Within HSE06+D3, C10H8As3O6V (space group C2, No. 5) (remark: doubtful: it relaxed to a cell whose proportions differ from the given one's by over 8%) is found to have a calculated minimum vertical band gap of 2.966 eV.
Within HSE06, YAl3N4 (space group R3m, No. 160) is found to have a calculated minimum vertical band gap of 3.985 eV.